Calculated properties

When the band of the antisymmetric C-H stretch of CH3 bonded to N (the highest in wavenumber of 3 such; 3 modes per cell) at the reacting site after the step Si-H* + Hf(NMe2)4 → Si-Hf(NMe2)3* + HNMe2 on H/4H-SiC(0001) (1 ML, Si on-top sites) (lateral cell size 1.0 nm²) is calculated with rev-vdW-DF2 (remark: the product may have lower forms), the d$_{avg}$ of the bonds involved in the stretching mode is 1.099 angstrom. We ran r2SCAN+rVV10 on an adsorbed molybdenum cluster of 5 atoms on clean GaN(10$\bar{1}$0) (lowest-energy isomer identified, without surface reaction) (remark: this method missed its lab check; the intact adatom is only metastable; rests on an intact structure that is metastable against reacting with the surface) and found that its binding energy of one atom to the rest of the adsorbed cluster, relative to an isolated adatom (positive if bound) is 1.97 eV. We ran HSE06 on r2SCAN geometries on an H atom (of a hydroxyl; nearest O at 0.970 and 2.86 Å; its O has Zn at 2.06 Å (which has 4 O), Zn at 2.14 Å (5 O), Ga at 2.15 Å (5 O)) at interstitial H (charge +1; as a hydroxyl; nearest metals Zn at 2.5 Å, Zn at 2.5 Å, Ga at 2.7 Å, Zn at 2.9 Å and Zn at 3.3 Å) in amorphous gallium zinc oxide with an atomic Ga:Zn ratio of 1:5 (remark: such values missed their lab check, which had only other elements; a learned potential made the glass) and found that its ²H quadrupolar coupling constant (C_Q) is 0.297 MHz and its EFG asymmetry parameter η is 0.02. When SiH3Br adsorbed on Sc/Si-terminated ScSi(010) (axes c < a < b) is calculated with optB88-vdW//rev-vdW-DF2 (remark: the same calculation in rev-vdW-DF2 missed its lab check on binding energies; some starts fell apart, so it may be short-lived), the harmonic free energy of adsorption at 10 Pa and 200 °C is -0.59 eV, the harmonic free energy of adsorption at 10 Pa and 300 °C is -0.34 eV and the harmonic free energy of adsorption at 10 Pa and 400 °C is -0.10 eV. We ran ωB97X-D3(BJ) on the gas-phase ligand-exchange reaction VCl$_4$ + SiH$_3$N(CH$_3$)$_2$ → V(N(CH$_3$)$_2$)Cl$_3$ + SiH$_3$Cl and found that its activation entropy at 298 K and 1 bar relative to the separated reactants on the doublet surface is -195.7 J/(mol K) and its ΔZPE‡ (doublet, relative to separated reactants) is 8.5 kJ mol⁻¹. We ran r2SCAN on W-doped cubic SrTiO$_3$ (Pm-3m) with 3.7% of the Ti sites substituted (6.2×10²⁰ cm⁻³) (without spin-orbit coupling, periodic arrangement of neutral dopant atoms, undoped bulk r2SCAN cell dimensions) (remark: not checked against measurements) and found that its electron–dopant scattering potential (rms matrix element × cell volume) for states 0.54 Å⁻¹ apart and 0.04 eV from the band edge is 100 eV Å³. When the gas-phase oxidative addition NbHCp2 + Si2H6 → NbH(SiH3)2Cp2 is calculated with PW6B95-D3(BJ)//ωB97X-D3(BJ) (remark: the same calculation in ωB97M-V missed its lab check on transition metals' reaction enthalpies), the 298 K reaction enthalpy is -175.7 kJ mol⁻¹. We ran rev-vdW-DF2 on adsorbed SiH$_3$SiH$_2$SiH$_2$ on the mixed Ru/Si-terminated (110) surface of CsCl-type RuSi with a precoverage of 7.2 Cl atoms per nm² (simulation cell of 0.97 nm² in the surface plane) (remark: the surface itself rearranges; the layer rearranges into a higher form than its reference, and a lower one may exist) and found that its shortest Si–Ru bond length between adsorbate and surface is 2.49 angstrom, its shortest H–Ru bond length between adsorbate and surface is 1.67 angstrom, its shortest Si_ads–Si_surf distance is 2.88 angstrom, its longest intra-adsorbate Si-H bond length is 1.76 angstrom and its d(Si–Si) in the adsorbate is 2.39 angstrom. When an extra Ca atom in amorphous SiOCN with 11% H (Fermi level at mid-gap) is calculated with HSE06 on r2SCAN geometries (remark: not checked against measurements; the glass is a bond-switching model; no lower charge was tried), the energetically favored charge state is 2 e. We ran HSE06 ΔSCF on r2SCAN+rVV10 geometries on a C atom (in C4H13N2Si; bonded to 3 H and N; one of 4 alike) of the adsorbed product of the step Ge-H* + SiH(NMe2)3 → Ge-SiH(NMe2)2* + HNMe2 on Ge(100)-(2×1):H with H–Ge–Ge–H dimers (at a coverage of 0.78/nm²) (remark: not checked against measurements; the product may have lower forms) and found that its ΔE$_B$(C 1s) relative to gas-phase 3DMAS (C bound to 3 H and N) is -1.14 eV. We ran r2SCAN on K interstitial in a-TaC (largest interstitial voids as initial sites, relaxed, arithmetic mean over sites) (remark: this method missed its lab check; a learned potential made the glass; an estimate, as the glass settled further at some sites; the glass settled further at some sites; other atoms move most in some hops; single hops understate the barrier to diffusion) and found that its solution energy at the transition state of the lowest-barrier hop (bulk K reference) is 4.48 eV. We ran HSE06 on r2SCAN geometries on an O atom (bonded to 1 In and 3 Zn; 3.13 Å from the defect) at an O vacancy with one H 4.2 Å away (charge -1; as H on metal; the missing O was bonded to 1 In and 3 Zn; the metals nearest to the vacant site are Ga at 1.5 Å, In at 1.8 Å, Zn at 2.5 Å, Zn at 2.6 Å and Zn at 3.3 Å) in amorphous 1:1:4 indium-gallium-zinc oxide (remark: such values missed their lab check; a learned potential made the glass; metals trap two of the electrons, and in HSE06 such forms are almost never as stable as charge +1) and found that its C_Q(¹⁷O) is 2.79 MHz. We ran LAK on r2SCAN geometries on an O atom (neighbours Zn at 2.05 Å (which has 4 O), In at 2.15 Å (6 O), In at 2.20 Å (5 O), In at 2.31 Å (5 O); 3.27 Å from the defect) at an O vacancy holding one H (charge 0; as H on metal; the missing O was bonded to 1 In, 1 Ga and 2 Zn; nearest metals Ga at 1.6 Å, In at 2.0 Å, Zn at 2.6 Å, Zn at 2.7 Å and Zn at 2.7 Å) in amorphous In-Ga-Zn oxide (In:Ga:Zn = 5:1:6) (remark: a learned potential made the glass; it may ionize in a larger cell; this form is never the stable one in HSE06) and found that its s-orbital spin population in the atom's PAW sphere is 0.006 electrons and its atomic p spin population (PAW sphere) is 0.053 electrons. When vanadium (V, which isn't a vacancy) on Sn's site in rutile SnO2 (space group P42/mnm) (in its lowest form at each charge) is calculated with DD-r2SCAN (remark: the supercell may bias an open shell's anisotropy; not checked against measurements), the algebraically smallest eigenvalue of P$_{ij}$, the elastic dipole tensor, in the -1 charge state with E$_F$ at the valence-band edge (positive if the crystal expands) is -4.1 eV, the middle eigenvalue of the elastic dipole tensor, charge state -1, E$_F$ at the valence band maximum (positive for lattice expansion) is -3.6 eV and the P$_{max}$(q = -1, E$_F$ = E$_{VBM}$), largest eigenvalue of the elastic dipole tensor (positive = expansion) is -2.2 eV. When W interstitial in a-Zr$_2$Al$_2$O$_7$ (averaged over the lowest-energy site in each cell) is calculated with HSE06 on r2SCAN geometries (remark: not checked against measurements; a learned potential made the glass; an electronic state is unsure), the (+/0) charge transition level above the VBM is 4.11 eV. When Sn interstitial in a-W$_{50}$Si$_{20}$N$_{30}$ (largest interstitial voids as initial sites, relaxed, arithmetic mean over sites) is calculated with RPBE on r2SCAN geometries (remark: not checked against measurements; a learned potential made the glass), the solution energy with bulk tin as the reference state is 1.79 eV.